DFT-PBEsol predicts that a neutral Pd-on-Ag antisite defect (Pd_Ag) in Pd2AgZn (space group Fm-3m) (relative to the pure elements, supercell of 32 atoms) has a defect formation enthalpy ΔHf of 0.09 eV.
MACE-MPA-0 (machine-learned potential) gives Cd5ZnS2Se4 (space group P31m) a min. optical phonon freq. at Γ (imag. as negative) of 38.32 cm^-1.
DFT-r2SCAN gives CsKNa2Te2 (10-10) (space group P-3m1) (film thickness 18.5 Å) an EA of 2.47 eV.
HSE06+D3 gives a sheet of Pb2CdI6 (space group P-31m) (2 layers) an EA of 3.51 eV.
DFT-r2SCAN predicts that Cl substituting for Br (Cl_Br) in a sheet of ZrS2Br2 (6.25% Cl doping) has a computed largest eigenvalue gap in the neighborhood of the Fermi level of 1.875 eV and a computed highest occupied to lowest unoccupied eigenvalue gap of 1.875 eV.
DFT-r2SCAN gives a neutral Ge-on-Ni antisite defect (Ge_Ni) (next to 1 Ge, 4 Ni and 5 Si) in Ni3GeSi2 (space group P21/m) (supercell of 24 atoms) a mean radial shift ⟨Δr⟩ of the defect's first neighbours (negative if inward) of 0.066 Å and a maximum host-atom displacement of 0.194 Å.
SG4 gives the (10-10) surface of Ba6NiCu (space group P-31c) (13.2 Å film) a computed VBM–CBM gap of 0.00 eV.
DFT-HSE06 gives P substituting for O (P_O) (site 2 of 2) in La3BiO6 (space group R-3) (1 in every 24 substituted) an average distance from the dopant site to its 4 nearest neighbors of 2.950 Å and a volumetric strain based on volume per atom of 1.327 %.
MS-PBEl predicts that RbAgC2 (110) (space group P4/mmm) (film thickness 18.9 Å) (remark: doubtful: it includes the strain energy of another functional's geometry) has a surface formation energy of 0.11 J/m².
DFT-HSE06 gives Ta5Ru6Pt (010) (space group Immm) (film thickness 10.2 Å) a work function Φ of 3.85 eV.
DFT-r2SCAN gives HfTiZr8In2 (space group C2/m) a ρ of 7.381 g/cm3, a mean NN distance of 3.108 Å, a lattice parameter along the a axis of 8.871 Å, a length of lattice vector b of 8.801 Å, a lattice parameter c of 7.183 Å and a conventional unit cell angle β of 108.0 degrees.
r2SCAN+D3(BJ) predicts that an isolated sheet of Po2Bi2S (space group R-3m) (number of layers: 1) has an EA of 4.19 eV.